crystal	symmetry	functional	result
K2 Pm1 Se4 Tb1	P2/m	r2SCAN+rVV10	ΔHf -2.05 eV per atom
MgHgTe2	P3m1	r2SCAN+rVV10	energy separation ΔE to the next valence band 0.00 eV
C4H6CoO6	P21/c	r2SCAN+U+rVV10	avg. Bader vol. (Co) 9.3 Å3; avg. Bader vol. (H) 4.2 Å3; avg. Bader vol. (C) 6.3 Å3; avg. Bader vol. (O) 14.7 Å3
As1 Ba1 F7	P-1	r2SCAN meta-GGA	average electron effective mass 1.00 m_0
Au4 Ca2 La1 Sr1	R-3m	r2SCAN meta-GGA	N(EF) including spin-orbit coupling 0.67 per eV per atom
Au1 Ca1 In1 Mg1	Cmc21	r2SCAN meta-GGA	calculated fundamental gap including spin–orbit effects 0.00 eV
Bi4 Te3	R-3m	r2SCAN+rVV10	volume-normalised absorption cross-section of a small spherical particle in water over 400–700 nm 6.4 μm²/μm³; volume-normalised absorption cross-section of a small spherical particle in water over 700–1350 nm 2.0 μm²/μm³
Fe1 Mn1 Si2	P4/mmm	r2SCAN meta-GGA	magnetization M 0.17 μB/atom
Ca2Mg2CuP3	P63/mmc	r2SCAN meta-GGA	effective hole mass parallel to the ab plane 0.27 m_0; m*h,∥c 14 m_0
Al1 Ga3 V12	Pmmm	r2SCAN meta-GGA	3p orbital population per Al atom (occupied states) 2.6; mean energy of the filled aluminum 3p states measured from the Fermi level -2.72 eV
Ag1 P2 Se6 Sn1	C2	r2SCAN+rVV10	stiffness matrix element C46 -0.4 GPa
C12H10CrO6	P21	r2SCAN+rVV10	energy above the convex hull 366 meV/atom; atomisation energy per atom 5.08 eV per atom; crystallographic density Dx 1.69 g cm⁻³
Am2 Ce5 O13	R3m	HSE06 hybrid DFT	calculated energy gap 0.00 eV
As2 Ca1 H1 K3 O8	C2/m	r2SCAN meta-GGA	closest H–O contact distance 1.21 angstrom; closest As–O contact distance 1.68 angstrom; closest Ca–O contact distance 2.31 angstrom; closest K–O contact distance 2.65 angstrom
Ni6RhZn	Fmmm	r2SCAN meta-GGA	calculated energy gap 0.00 eV
Ag2 Mg3 Sc2	C2/m	r2SCAN meta-GGA	volume-normalised absorption cross-section of a small spherical particle in water over 400–700 nm 23 μm²/μm³; volume-normalised absorption cross-section of a small spherical particle in water over 700–1350 nm 6.1 μm²/μm³